With r2SCAN+rVV10, we obtain for a hexagonal Ta2AlC(0001)/cubic BAs(110) junction (remark: this method failed a lab check: work of separation) a work of separation of 3.32 J/m².
Calculations on a-Al0.5Si0.5N1.17 in contact with GaN with r2SCAN meta-GGA (remark: a learned potential made the glass) yield an insulator density of 2.80 g/cm³ and an insulator's optical permittivity of 3.96.
Calculations on a tetragonal AgGaSe2(101)/cubic PbTe(110) stack with r2SCAN+rVV10 with HSE06 band edges yield a valence offset (film less substrate) of -0.494 eV and a conduction offset (film less substrate) of 0.509 eV.
Calculations on PbGa2O4 (Ama2) with HSE06 with spin-orbit coupling where it matters, over all directions yield an electron effective mass of 0.98 m_e.